compound; symmetry; system; functional; remark; result
langasite-type Ba3Fe3O14Si2Ta; -; uud spin arrangement; LC-ωPBE; -; net spin moment 0.22 μB per atom
CuFPbSe; P4/nmm, #129; -; PET-MAD-S 1.6 (machine-learned potential); without LO-TO splitting; highest Γ-point phonon frequency 246 cm-1
KAlSe2; C2/c; -; PET-OMat-S (machine-learned potential); -; volume per atom 31.4 Å³/atom
Co3Cu2Ni; P4mm, #99; under biaxial strain of +0.5% in the (001) plane; PBEsol; -; "density of states N(E) averaged over approximately E_F ± 0.2 eV 0.985 states/eV per atom; spin polarisation of the electronic states near the Fermi level -66.64 %; largest on-site spin moment 1.609 μB; strain energy 0.354 meV per atom; average in-plane stress (σ_xx + σ_yy)/2 (tensile > 0) 1.074 GPa"
Si4TiWZr2; Pm, #6; -; r²SCAN; -; density of states N(E) averaged over approximately E_F ± 0.2 eV 0.475 states/eV per atom
AlNbO7Sc2; C2/m, #12; C2/m ordered phase, 0% dissimilar pairs; AM05; doubtful: it includes the strain energy of another functional's geometry; total energy with respect to the Cm-ordered phase 82.50 meV per atom
Al3FeSc4; P4/mmm, #123; under biaxial strain of +1.6% in the (001) plane; r²SCAN; -; "a-axis length 3.290 Å; cell parameter along the c axis 13.59 Å; crystallographic density D_x 3.576 g/cc; nearest-neighbor distance averaged over all atoms 2.858 Å; minimum first-shell coordination distance d_min of Al 2.915 Å; distance from aluminum to the furthest atom in its first coordination sphere 3.589 Å"
Ga2PSb; Pmc21, #26; -; HSE06; -; volume per atom 24.3 Å³/atom